Calculated properties

Compound  Symmetry  System  Theory  Remark  Calculated band gap [eV]  observed
beta-GaS  P63/mmc  started as P63/mmc  PBE  -  1.55  band gap = 2.5 eV
BaSrPdO3  Imm2  at 3 GPa  WC  -  0.36  -
O5TiW  No. 9  under biaxial strain of +2.4% in the (100) plane  HSE06  -  3.48  -
Ba3ZrTi2O9  P4mm  at 15 GPa  PBEsol  -  1.94  -
ordered Cd0.5Mg0.5Te  No. 156  under biaxial strain of -1.6% in the (0001) plane  HSE06@PBE  -  2.14  -
MgCdZnO3  P21  +3% biaxial strain in the (001) plane, other dimensions held  PBEsol  doubtful: it relaxed to a cell whose proportions differ from the given one's by over 8%  0.87  -
Ba3SrNb2O9  P-3m1  +3% biaxial strain in the (0001) plane, other dimensions held  SCAN  -  3.14  -
IrNa4O6Ru  No. 5  -  vdW-DF-cx  -  0.15  -
CuSn  Pm-3m  -  PBE  -  0.00  -
ordered Ge1.5Si1.5N4  No. 44  +2% equibiaxial strain in (001), other strain components zero  HSE06@PBE  -  3.10  -
calcium fluoride  No. 225  -  HSE03  -  9.23  band gap = 12.5 eV
ordered Cd1.5Zn1.5CSe  No. 35  -  PBEsol  -  0.00  -
AgBrClNa  No. 160  under biaxial strain of +3% in the (0001) plane  PBE+D3  -  2.41  -
zinc(II) sulfide  No. 156  under biaxial strain of -1.2% in the (0001) plane  r2SCAN  -  2.76  unstrained ZnS (zincblende, F-43m): band gap = 3.54 eV (300 K, direct)
NPSr2Tl2  No. 47  -  LAK  -  0.00  -
Si2TiW  No. 187  -  PW91  -  0.00  -